Computed values

Task: estimate the r2SCAN meta-GGA result for PtBaGe(210) in P2₁3.
Answer: work function 3.08 eV

Q: What does r2SCAN+rVV10 give for CrB-type VB(131) in Cmcm?
A: The work function is 3.87 eV.

Task: estimate the r2SCAN meta-GGA result for RuLu₂Li(100) in Fm3̄m.
Answer: work function 3.03 eV

Q: What does r2SCAN meta-GGA give for BiHf₂Th(010) in Cmcm?
A: The work function is 2.77 eV.

Q: What does r2SCAN meta-GGA give for AlLaSi(001) in P4/nmm?
A: The work function is 2.66 eV.

Task: estimate the DFT (PBE) result for YLu₄ON₄(100) in I4/m.
Answer: work function 2.06 eV

Q: What does DFT (PBE) give for SnLa₃(100) in I4/mmm?
A: The work function is 2.97 eV.

Task: estimate the r2SCAN meta-GGA result for PdBaAs(101̄2) in P6₃/mmc.
Answer: work function 3.44 eV

Task: estimate the r2SCAN+rVV10 result for Heusler InZrAu₂(110) in Fm3̄m.
Answer: work function 4.63 eV

Q: What does r2SCAN meta-GGA give for Ni₂SrGe₂(101) in I4/mmm (NSP calculation)?
A: The work function is 4.34 eV.

Q: What does DFT (PBE) give for L12 InLa₃(110)?
A: The work function is 2.80 eV.

Task: estimate the DFT (PBE) result for HgBa(110) in Pm3̄m.
Answer: work function 2.55 eV

Q: What does r2SCAN meta-GGA give for the (111) surface of L12 HfPt3 in Pm-3m?
A: The work function is 5.16 eV.

Task: estimate the r2SCAN meta-GGA result for PbPd₃(110) in Pm3̄m.
Answer: work function 4.28 eV

Q: What does DFT (PBE) give for the (110) surface of LuPt in Pm-3m?
A: The work function is 3.48 eV.

Q: What does r2SCAN meta-GGA give for GaIrBa₂(101̄0) in P3̄m1?
A: The work function is 1.84 eV.